Computed values

We ran r2SCAN+rVV10 on one H2O molecule in amorphous Al2O3 (at one cell's lowest site, centred 2 Å from the nearest atom of the undisturbed glass, closest contact H to O 1.42 Å) (remark: not checked against measurements; a learned potential made the glass; for the intact gas, which may also react with the glass) and found that its ΔE<sub>sol</sub> (free gas → dissolved state, negative if exothermic) is -0.94 eV and its zero-point energy (ZPE) contribution to the energy of solution is 0.12 eV.

When the ligand transfer F* + Si(CH3)3(NMe2) → NMe2* + SiF(CH3)3, which hands NMe2 to a top Hf atom (originally bonded to 5 F and 1 O) on non-crystalline HfO<sub>2</sub> with 6.7 F atoms per square nanometre (1.19 nm² surface cell) is calculated with r2SCAN+rVV10 (remark: one patch of a glass that a learned potential made; the product has a lower form; the surface is metastable, as it has a lower form), the reaction ZPE change, ΔZPE_rxn (separated products minus separated reactants) is 0.00 eV.

We ran PBE0-D3(BJ)/SMD//B3LYP-D4 with no outer waters on the aqueous conversion of [CoF3(H2O)3] (octahedral, singlet) to [CoF3(H2O)2] (trigonal bipyramidal, quintet) (balanced with H2O(l)) (remark: not checked against measurements) and found that its ΔG°(25 °C) is -44.5 kJ mol⁻¹.

When an O atom (neighbours Ga at 1.82 Å (which has 3 O), Ga at 1.86 Å (4 O), Ga at 2.35 Å (5 O); 2.84 Å from the defect) at an O vacancy holding one H (charge 0; as H on metal; the missing O was bonded to 3 Ga and 1 Zn; nearest metals Ga at 1.6 Å, Ga at 1.9 Å, Ga at 2.3 Å, Zn at 2.7 Å and Ga at 3.4 Å) in amorphous Ga-Zn oxide (Ga:Zn = 5:1) is calculated with r²SCAN (remark: a learned potential made the glass; this form is never the stable one in HSE06), the spin-up minus spin-down s-electron count in the atomic PAW sphere is 0.008 electrons and the p component of the local spin magnetization in the PAW sphere is 0.105 electrons.

When a Ga atom (bonded to 4 O; 2.98 Å from the defect) at an O vacancy holding two H (charge +2; as one H on metal and a hydroxyl; the missing O was bonded to 2 Ga and 1 Zn; nearest metals Ga at 1.8 Å, Ga at 1.9 Å, Zn at 2.5 Å, Zn at 3.9 Å and Ga at 3.9 Å) in amorphous InGaZnO4 is calculated with r²SCAN (remark: such values missed their lab check; a learned potential made the glass), the ⁷¹Ga quadrupole coupling C_Q (eQV_zz/h) is -19.2 MHz and the EFG tensor asymmetry is 0.66.

When the gas-phase dissociative electron attachment e⁻ + Ru(CO)3(thf) → Ru(CO)2(thf)⁻ + CO (thf: tetrahydrofuran) is calculated with PBE0-D3(BJ)//ωB97X-D3(BJ) (remark: not checked against measurements), the thermochemical threshold E<sub>th</sub>(0 K) is 1.14 eV.

When the reaction O-H* + Ru(EtCp)(NC4H4) → O-Ru(NC4H4)* + EtCpH (Ru(EtCp)(NC4H4) = (ethylcyclopentadienyl)(pyrrolyl)ruthenium) on SiOCH model surface of methylated a-SiO<sub>2</sub> (2.8 Si-CH<sub>3</sub>/nm², 1.4 OH/nm²) (1.45 nm² surface unit cell, gas-phase pressure of 10 Pa) is calculated with transition-state theory on r2SCAN+rVV10 (remark: this method missed its lab check on sticking probabilities; a lower path may exist; one patch of a glass that a learned potential made; the product can fall back, so it assumes a further step that takes 1 s; the slab may have a lower form; with estimated vibrations), the log10 of the net rate per site in s⁻¹ at 150 °C, ignoring competing reactions is -19.6, the log10 of the net rate per site in s⁻¹ at 250 °C, ignoring competing reactions is -18.7, the log10 of the net rate per site in s⁻¹ at 350 °C, ignoring competing reactions is -16.1 and the log10 of the net rate per site in s⁻¹ at 450 °C, ignoring competing reactions is -13.6.

When an In atom (neighbours O at 2.14, 2.17, 2.19, 2.24, 2.25 and 2.36 Å; nearest metal In at 3.13 Å; 2.77 Å from the defect) at interstitial H (charge +1; as a hydroxyl; nearest metals Zn at 2.3 Å, Zn at 2.4 Å, In at 2.4 Å, Zn at 2.4 Å and In at 2.8 Å) in indium zinc oxide (amorphous, 1 In per 2 Zn) is calculated with LAK on r2SCAN geometries (remark: such values missed their lab check, which had only other elements; a learned potential made the glass; the sign means little, as η is near 1), the nuclear quadrupole interaction constant C_Q(¹¹⁵In) is 156 MHz and the EFG tensor asymmetry is 0.94.

When Ir2 cluster adsorbed on the bare TiN(111) surface with Ti termination (most stable cluster geometry obtained, surface reaction not included) is calculated with r2SCAN+rVV10 (remark: this method missed its lab check; the program warned about an electronic state; the slab's magnetism may be an artefact), the E<sub>b</sub> = [n E<sub>adatom</sub>/slab − E<sub>cluster</sub>/slab − (n − 1) E<sub>slab</sub>]/n is 0.03 eV and the E<sub>detach</sub> (one atom to an isolated adatom) is 0.06 eV.

When H<sub>2</sub>O/Si(100)-(2×1)-H (one H bonded to each dimer atom) (non-dissociative adsorption, θ = 0.85 nm⁻²) is calculated with CCSD(T)-corrected RPA+rSE//r2SCAN+rVV10 (remark: not checked against measurements), the binding energy to the surface (negative if bound) is -0.21 eV.

When SiHN(CH<sub>3</sub>)<sub>2</sub> adspecies on the Si termination of NiSi<sub>2</sub>(111) is calculated with rev-vdW-DF2, the minimum adsorbate–surface N–Si distance is 2.01 Å, the minimum adsorbate–surface Si–Ni distance is 2.34 Å, the shortest Si(adsorbate)–Si(surface) bond length is 2.44 Å, the length of the C–N bond in the adsorbed state is 1.49 Å, the length of the N–Si bond in the adsorbed state is 1.89 Å and the length of the Si–H bond in the adsorbed state is 1.50 Å.

When the gas-phase dissociative ionization e⁻ + SiMe3(NHtBu) → SiMe2(NHtBu)⁺ + CH3 + 2 e⁻ is calculated with PBE0-D3(BJ)//ωB97X-D3(BJ) (remark: not checked against measurements), the thermochemical threshold E<sub>th</sub>(0 K) is 9.16 eV.

We ran r²SCAN on wurtzite GaN co-doped with Ca (8.33% of cation sites) and Si (8.33% of cation sites) (zero pressure, one Ga<sub>40</sub>Ca<sub>4</sub>Si<sub>4</sub>N<sub>48</sub> SQS) (remark: not checked against measurements) and found that its ε<sub>⊥</sub>(0) relative to c at fixed strain is 10.17 and its κ<sub>33</sub> (static, fixed strain) is 11.10.

We ran vdW-DF2 on O3 adsorbed on bare Ru(0001) (coverage 0.99 per nm², reacted: split into 3 × O (on Ru), 2 O-O bonds opened) and found that its shortest O-Ru bond length between adsorbate and surface is 2.00 Å.

We ran CCSD(T)//ωB97X-D3(BJ) on Ge–H bond cleavage on electron attachment to gas-phase GeH giving H⁻ and neutral Ge (remark: not checked against measurements; an atom's spin-orbit lowering may be too small) and found that its thermochemical threshold E<sub>th</sub>(0 K) is 2.07 eV.

We ran ωB97M(2) with measured sublimation enthalpies and rev-vdW-DF2's formation energy of the solid on the reaction RhH(PF3)4(g) + 2 SiH3Cl(g) → RhSi(s) + 4 PF3(g) + SiCl2(g) + 7/2 H2(g) (remark: the same calculation in ωB97M-V missed its lab check) and found that its heat of reaction at 298 K (ΔH) is 1.79 eV.

We ran scalar-relativistic r2SCAN on the C–Al pair (neutral atoms, isolated) (spin treatment: unrestricted, state: lowest found) and found that its expectation value of the total spin-squared operator S² at r = 0.7 Å is 0.75, its expectation value of the total spin-squared operator S² at r = 0.8 Å is 0.76, its expectation value of the total spin-squared operator S² at r = 0.9 Å is 0.76, its expectation value of the total spin-squared operator S² at r = 1 Å is 0.76, its expectation value of the total spin-squared operator S² at r = 1.1 Å is 0.77 and its expectation value of the total spin-squared operator S² at r = 1.2 Å is 0.77.

We ran scalar-relativistic r2SCAN on the O–Ca pair (neutral atoms, isolated) (spin treatment: unrestricted, state: lowest found) and found that its N<sub>α</sub> − N<sub>β</sub> at R = 0.1 Å is 2, its N<sub>α</sub> − N<sub>β</sub> at R = 0.5 Å is 2, its N<sub>α</sub> − N<sub>β</sub> at R = 0.6 Å is 2, its N<sub>α</sub> − N<sub>β</sub> at R = 0.8 Å is 0.00, its N<sub>α</sub> − N<sub>β</sub> at R = 0.9 Å is 0.00 and its N<sub>α</sub> − N<sub>β</sub> at R = 1 Å is 0.00.

When the gas-phase reaction CH3CH(CH3)NCHCHO → CH3CHNCHCHO + CH3 is calculated with rev-vdW-DF2//PBE0-D3(BJ), the molar enthalpy of reaction at 298 K is 273.2 kJ mol⁻¹.

When a Zn atom (in CH3Zn; bonded to C, and to 3 Cu of the surface) of reacted ZnMe2 (split into CH3Zn (on Cu) and CH3 (on Cu)) on bare Cu(111) (coverage 1.14 per nm²) is calculated with PBEsol ΔSCF on r2SCAN+rVV10 geometries (remark: its lab check passed, but had no case like this; its calibration, in a metal, may not carry over; other products may be lower), the Zn 2p3/2 core-level binding energy (CLBE, Fermi-level reference, aligned to one measured peak) is 1021.27 eV.

When SiF<sub>3</sub>(ads) → SiF<sub>2</sub>(ads) + F(ads) on the Ir(211) surface is calculated with optB88-vdW//rev-vdW-DF2 (remark: not checked against measurements), the energy of reaction with all species adsorbed separately is 0.47 eV.

When Si dangling bond back-bonded to one Ge, one O and one Si near the interface of HfO<sub>2</sub>/SiO<sub>2</sub> on Si<sub>0.75</sub>Ge<sub>0.25</sub>(001) pseudomorphically strained to Si (0.6 Å into the Si0.75Ge0.25 from interface 1, the upper (001) face of Si0.75Ge0.25 against SiO2, total charge 0, reaction: Si-H → bare Si + H on a nearby anion) is calculated with RPBE + transition-state theory with a kT/h prefactor (remark: one path at one site in one model; the products have a lower arrangement; the same calculation in HSE06 missed its lab check), the zero-point-corrected log10 of the reverse reaction rate in s⁻¹ at 125 °C is 10.4 and the zero-point-corrected log10 of the reverse reaction rate in s⁻¹ at 400 °C is 11.6.

When CH<sub>3</sub>CHC(C)O(ads) → CH<sub>2</sub>CHC(C)O(ads) + H(ads) on the Mo(321) surface is calculated with rev-vdW-DF2, the length of the breaking C-H bond in the transition state is 1.59 Å, the rigid-slab imaginary frequency at the first-order saddle point, given as a positive number is 822 cm^-1, the net atomic Bader charges summed over the adsorbate in the transition state is -1.95 e and the ΔZPE‡ (forward) is -0.15 eV.

We ran B2GP-PLYP-D3(BJ)//ωB97X-D3(BJ) on the gas-phase dissociative electron attachment e⁻ + AlH2(SiMe3) → AlH2 + SiMe3⁻ (remark: not checked against measurements) and found that its thermochemical threshold E<sub>th</sub>(0 K) is 2.11 eV.

We ran PBEsol ΔSCF on r2SCAN geometries on Ga on Zn's site next to Na on Zn's site in wurtzite ZnO (P63mc) (charge 0, atom: Ga with 4 O at 1.83 to 1.88 Å, part of the defect) (remark: such values missed their lab check, which had only other elements) and found that its ΔE<sub>B</sub>(Ga 2p) relative to Ga_Zn (q = +1) is -0.49 eV.

We ran DFT-LDA on Pca2₁ HfO<sub>2</sub> with Gd on 3.12% and Nb on 3.12% of the cation sites (fully relaxed at zero stress, one Hf<sub>30</sub>GdNbO<sub>64</sub> special quasirandom structure, uniform switching path that exchanges the polar and spacer layers) (remark: not checked against measurements) and found that its energy difference between the reversed and initial states at fixed dopant positions is 0.3 meV per formula unit and its half the switched polarization along c is 56.7 μC/cm².

When the aqueous cleavage of the Si-B bond of Si(OH)3-BH3⁻ (a cluster model of boron-doped silicon) by OH⁻ (3 further explicit waters, etchant at 1 mol/L, an alternative to the lowest path found, dissociative path) is calculated with ωB97M-V/SMD//B3LYP-D4 (remark: this method missed its lab check; continuum solvation is poor at so high a charge), the overall free-energy barrier ΔG‡ (25 °C, largest climb from the reactants or any earlier minimum) is 161.5 kJ mol⁻¹.

When perovskite SrTiO3 ((001) film clamped to the lattice of SrIrO3, space group Ima2) is calculated with r2SCAN+rVV10 (remark: not checked against measurements), the strain energy referenced to the fully relaxed, stress-free cell is 7.4 meV per formula unit, the average in-plane stress (tensile positive) is 2.2 GPa and the in-plane biaxial strain (tensile positive) is 0.94 %.

We ran HSE on Ca<sub>3</sub>Rh<sub>8</sub>B<sub>6</sub> (Fmmm) (crystal structure from r²SCAN, cell edges a, b, c in order of increasing length) and found that its ρ₀λ product along a (constant mean free path approximation) is 21.5 ×10⁻¹⁶ Ω m², its b-axis ρ₀λ figure of merit in the constant-mean-free-path approximation is 27.7 ×10⁻¹⁶ Ω m², its product of bulk resistivity and electron mean free path for current along c, with constant mean free path is 27.7 ×10⁻¹⁶ Ω m² and its resistivity × mean free path (constant MFP, based on direction-averaged conductivity) is 25.2 ×10⁻¹⁶ Ω m².

We ran BEEF-vdW on rescaled rev-vdW-DF2 geometries on As in place of one Si atom 3.1 Å below the Ni-terminated δ-Ni2Si(100) surface (axes b < a < c) (remark: the same calculation in rev-vdW-DF2 missed its lab check on pure metals; run without spin, though it may be magnetic) and found that its energy change on moving the impurity to this site from an equivalent site 3.5 Å below the surface is -0.04 eV.

We ran r²SCAN on a-In-Ga-Zn-O (In:Ga:Zn = 5:1:6) containing an H_i defect (in charge state +1, bonded as H–O(Zn)3 with O–Zn distances 1.99, 2.00, 2.08 Å, next O 1.58 Å from H) (remark: a learned potential made the glass; this method's wavenumbers just missed their lab check) and found that its harmonic vibrational frequency of the O-H stretch is 2819 cm^-1, its O–H bond length is 1.010 Å and its Bader charge of the hydrogen atom is 0.62 e.

We ran r2SCAN+rVV10//rev-vdW-DF2 on the reaction Mo((CH3)3CN)2(N(CH3)2)2* → Mo((CH3)3CN)2(CH3NCH2)(N(CH3)2)* + H* on Si-terminated Mo3Si(110) (remark: this method puts whole depositions too far uphill) and found that its energy of reaction with all species adsorbed separately is 0.38 eV.